Simulation summary

reaction Ru(Me-amd)* → Ru(CH3NC(CH3)NCH2)* + H* on Al-terminated RuAl(100), Me-amd: N,N'-dimethylacetamidinate / rev-vdW-DF2 (remark: the barrier may be too low, as DFT didn't follow the whole path) / C-H separation at the saddle point for the dissociating bond: 1.53 angstrom / magnitude of the imaginary vibrational wavenumber at the saddle point, slab kept rigid: 839 cm-1 / total net Bader charge of the adsorbed species in the TS geometry: -1.93 e / ZPE(TS) − ZPE(reactant state): -0.16 eV
c-[CCH2CH2CH(O)CHCH2CH2CH]* + O* → c-[CCH(O)CH2CH2CCHCH2CH2]* + OH* on Ru(0001) / rev-vdW-DF2 / C-H separation at the saddle point for the dissociating bond: 1.60 angstrom / TS H···O distance (bond formation): 1.29 angstrom / magnitude of the imaginary vibrational wavenumber at the saddle point, slab kept rigid: 1500 cm-1 / total net Bader charge of the adsorbed species in the TS geometry: -1.70 e / ZPE(TS) − ZPE(reactant state): -0.14 eV